- monoclinic FeSbO2Br [P21, no. 4]: r²SCAN+U+rVV10 cell volume per atom 17.1 Å^3/atom
- orthorhombic NiGeTe [Pmn21, no. 31]: r²SCAN electron occupation of the 5s subshell per tellurium atom 1.8, occupied Te 5s band center relative to the Fermi level -12.00 eV, electron occupation of the 5p subshell per tellurium atom 4.1, occupied Te 5p band center relative to the Fermi level -3.85 eV
- orthorhombic Ra2YMoO6 [Immm, no. 71]: r²SCAN+U conduction-band effective mass along b 0.61 mₑ, electron effective mass along the a axis 0.69 mₑ, electron effective mass along the c axis 5.1 mₑ
- orthorhombic LaNi5Si3 [Cmcm, no. 63]: r²SCAN cell volume per atom 13.9 Å^3/atom
- hexagonal La2Zn3Al6 [P-62m, no. 189]: r²SCAN R at λ = 450 nm 63 %, R at λ = 550 nm 61 %, R at λ = 633 nm 63 %, R at λ = 650 nm 61 %
- monoclinic V9Mo2 [C2/m, no. 12]: r²SCAN shear modulus of elasticity 39.0 GPa, Young's modulus of elasticity 110 GPa, Poisson's ratio 0.41, crystal density 7.19 g cm⁻³, B 196 GPa, universal elastic anisotropy (A_U) 2.3
- orthorhombic Nd3SbO7 [Cmcm, no. 63]: r²SCAN electron occupation of the 5d subshell per neodymium atom 1.2, DOS-weighted average of E − E_VBM over occupied Nd 5d states -2.28 eV, electron occupation of the 5s subshell per antimony atom 0.7, DOS-weighted average of E − E_VBM over occupied Sb 5s states -7.83 eV, electron occupation of the 5p subshell per antimony atom 1.1, DOS-weighted average of E − E_VBM over occupied Sb 5p states -4.43 eV
- orthorhombic MgSeO3 [Pnma, no. 62]: r²SCAN + SOC magnitude of the valence-band spin splitting 0.00 meV, spin-splitting parameter α of the valence band 0.00 eV Å, spin-splitting energy ΔE (CB) 0.00 meV, spin-splitting coefficient α_CB 0.00 eV Å
- cubic Ra2SrIrO6 [Fm-3m, no. 225]: r²SCAN enthalpy of formation -2.27 eV per atom
- orthorhombic Ta2O5 [Pbam, no. 55]: r²SCAN shifted to the HSE06 gap refractive index along the a axis at 589 nm 1.86, real part of the refractive index for E ∥ b at 589 nm 1.95, refractive index n_c at 589 nm 1.95; vs experimental value: Ta2O5 (phase not stated): refractive index 2.27 (at 488 nm)
- CsYP2Se5S2 [C2]: r²SCAN+rVV10 electric field gradient (EFG) V_zz at phosphorus nuclei 2.57 ×10²¹ V/m², phosphorus electric field gradient (EFG) asymmetry parameter 0.22, electric field gradient (EFG) V_zz at sulfur nuclei 18.5 ×10²¹ V/m², sulfur electric field gradient (EFG) asymmetry parameter 0.12, S quadrupolar coupling constant C_Q (absolute value) 31.0 MHz, position of the highest-frequency peak in the sulfur NQR spectrum 15.5 MHz
- Sc4CCl5 [C2/m]: r²SCAN Sc–C nearest-neighbor distance 2.20 Å, Sc–Cl nearest-neighbor distance 2.54 Å